Calculated properties

crystal & symmetry & theory & formation enthalpy [eV/atom] \\
\hline
Sr2Ca2Bi2S & I4/mmm & r2SCAN-L & -1.40 \\